DFT results

Formula & Space group & Theory & Remark & Volume [Å^3/atom] \\
\hline
orthorhombic LaZr2Sn & Cmcm & DFT (PBEsol) & - & 26.6 \\
rhombohedral RbRuF6 & R-3m & DFT (PBEsol) & - & 16.7 \\
Au4Cu2LiZn2 & C2/m & r²SCAN+SOC & - & 14.7 \\
trigonal RbGeVCl6 & P312 & r2SCAN meta-GGA & - & 29.9 \\
orthorhombic RuPtCuAl & Pmmm & MACE-MPA-0 (machine-learned potential) & - & 13.5 \\
V2Rh3Pt & Cmmm & DFT (PBEsol) & doubtful: it relaxed to a cell whose proportions differ from the given one's by over 8% & 13.5 \\
PdNb2Se6 & C2/m & rVV10 & - & 22.9 \\
monoclinic Ba2YInAg2S2Se4 & C2/m & HSE06 hybrid DFT & - & 25.7 \\